Computed values

Calculations on Pb2Sn2Te3Se (Cm) with HSE (remark: doubtful: it includes the strain energy of another functional's geometry) yield an E_mix (ref. PbSnSe2 and PbSnTe2, both P21/m) of 36.59 meV/atom.